Simulation summary

Crystal  Space group  Case  Theory  Remark  Result
(001)Si/SiO₂ structure (model no. 2)  -  Si atom (bonded to 1 O at 1.65 Å and 3 Si at 2.33 to 2.50 Å; 2.5 Å from the defect's centre; 2.4 Å into the Si from the interface) at interstitial H (charge -1; at the interface) in a stack  r2SCAN ΔSCF on HSE06 geometries  atoms' shifts narrowly missed their lab check; one small model of the interface; the frozen core made Si's shifts 12% too large in test molecules  core-level Si 2p binding-energy shift (relative to the mean line inside the Si without the defect) -0.21 eV
diamond cubic Si  Fd-3m  Zr on Si's site, charge 0, atom: Si with 4 Si at 2.36 to 2.38 Å, 3.7 Å from the defect  HSE06 ΔSCF on r2SCAN geometries  such values missed their lab check; one k-point can split like atoms by about 0.3 eV; the frozen core may make Si's shifts 10 to 20% too large  core-level Si 2p binding-energy shift (relative to the perfect crystal) 0.17 eV
nitrided SiO₂ on the 4H-SiC{0001} faces  -  Si atom (bonded to 5 O at 1.65 to 1.74 Å; bonded to the added O; 1.9 Å into the amorphous SiO2 from the interface at the C face (000-1) of 4H-SiC) at interstitial O (charge -2; 0.6 Å into the amorphous SiO2 from the interface at the C face (000-1) of 4H-SiC) in a stack  r2SCAN ΔSCF on HSE06 geometries  atoms' shifts narrowly missed their lab check; one small model of the interface; a lower structure may be missing; the frozen core made Si's shifts 12% too large in test molecules  core-level Si 2p binding-energy shift (relative to the same atom without the defect) -1.81 eV